Simulation summary

HSE06 run on ScZr3N (Pm-3m) finished: D(E) averaged from about 0.2 eV below to about 0.2 eV above EF = 0.746 states/eV per atom